Simulation summary

We ran r2SCAN on a (101) film of CoSn2 (about 8 Å thick, with Sc for the outermost Sn) and found that its density of states within about 0.2 eV of the Fermi level is 0.678 states/eV per atom. When ordered Sn₀.₂Si₀.₃Ge₀.₅ (Cm, No. 8) is calculated with HSE06@PBE, the calculated widest gap near the Fermi level is 0.876 eV and the calculated gap between filled and empty levels is 0.876 eV. We ran bond-order (force field) on cubic CdSe (F4̄3m, No. 216) and found that its highest zone-centre vibration of the computed cell is 227.4 cm⁻¹. When the (112̄0) CdGa₄As₄Se surface (R3m, No. 160) (6.2 Å thick layer) is calculated with PBE, the ionization energy is 5.13 eV. When Pb substituting for Tl in a sheet of TlGeF₃ (1 in every 4 substituted) is calculated with PBEsol, the lattice constant a is 4.885 Å, the height between the outermost atoms is 5.583 Å and the mean distance from the doped site to its 8 nearest neighbours is 2.966 Å. When the (110) B3 AlP surface (9.7 Å thick layer) is calculated with PBE+D3(BJ), the ionization energy is 5.70 eV. We ran PBE+D3(BJ) on the (0001) beta-Si₃N₄ surface (P6₃/m, No. 176) (7.3 Å thick layer) (remark: doubtful: it includes the strain energy of another functional's geometry) and found that its surface energy is 3.05 J/m². Measurements on Si3N4 (phase not stated) find a mean surface energy of 1.8 J/m² (powder, clean, not oxidised). When Li2ScInO4 (I-4m2) is calculated with PBEsol (remark: without LO-TO splitting), the highest zone-center phonon is 575 cm⁻¹. When neutral O in an interstitial position in NbMoS₄ (P6̄m2, No. 187) (biaxial ε_∥ = +3% on (0001), 24 atoms/cell) is calculated with LDA, the density of states within about 0.4 eV of the Fermi level is 0.304 states/eV per atom. We ran PBE on the (112̄0) ZnSiN₂ surface (R3m, No. 160) (4.6 Å thick layer) and found that its electron affinity is 4.53 eV. We ran PET-OMAD-S (machine-learned potential) on neutral H in an interstitial position in KTiO₃ (Pmm2, No. 25) (vs. pure elements, 30 atoms/cell) and found that its formation energy is -2.43 eV. We ran SevenNet-0 (machine-learned potential) on the (101̄1) hexagonal close-packed Rh surface (10.4 Å thick layer) and found that its surface energy is 1.76 J/m². We ran PBE on the (112̄0) CaCd₂As₂ surface (P3̄m1, No. 164) (8.7 Å thick layer) and found that its calculated band gap is 0.47 eV. When the (112̄0) NiCo₂SiGe surface (P6̄m2, No. 187) (3.8 Å thick layer) is calculated with vdW-DF, the work function is 4.42 eV. When the (112̄0) ScInAlN₃ surface (P3m1, No. 156) (9.4 Å thick layer) is calculated with PBEsol, the electron affinity is 3.84 eV. When a neutral Ag-on-Cs antisite defect (3-fold site) in Cs₅AgSe₃ (P31m, No. 157) (vs. pure elements, 27 atoms/cell) is calculated with LDA (remark: doubtful: it includes the strain energy of another functional's geometry), the formation energy is 2.70 eV.